Computed values

crystal	symmetry	case	theory	remark	specific residual resistivity of excess Cu accommodated as Cu_Al antisites on 2d sites (dilute limit) [uOhm cm]
AlCu	C2/m	cell_angle_beta 125	r2SCAN + defect scattering theory	not checked against measurements	2.88